| Formula | Space group | Case | Method | Result |
|---|---|---|---|---|
| MnFe4PdNi4 | P4mm | - | SevenNet-0 (machine-learned potential) | shear modulus (VRH average) 59.88 GPa; E_VRH 162.4 GPa; elastic tensor component C11 283.0 GPa; elastic tensor component C12 100.3 GPa; elastic tensor component C13 163.6 GPa; elastic tensor component C33 281.1 GPa |
| MgHf2In3 | Cmmm | - | rev-vdW-DF2 | N(E) within ~0.4 eV of E_F 0.382 states/eV per atom |
| HfNbS8Sn2 | - | neutral antisite Hf on the Sn sublattice (site 1 of 2) in a sheet, 36-atom cell | r2SCAN | thickness between the outermost atoms 3.105 angstrom; mean radial displacement of the defect's first coordination shell (positive outward) -0.021 angstrom; max. displacement of host atoms 0.071 angstrom |
| Ca3LaNi8 | R3m, No. 160 | - | PBEsol | N(E) within ~0.4 eV of E_F 0.769 states/eV per atom |